With r²SCAN+rVV10, we obtain for a short-circuited metal-insulator-metal stack (metal: Pt(111), insulator: wurtzite Al0.67Sc0.33N(0001)) (8 cation planes thick, ordered alloy with zigzag chains of the rarer cation, fcc Pt strained to fit the film, single domain, with 1/3 F added for each outermost cation at its top interface, polarized away from the top interface, at the interface that the polarization points away from) (remark: not checked against measurements; an interface reacted) a height of the film's outermost N atom relative to its last cation plane of 2.13 angstrom.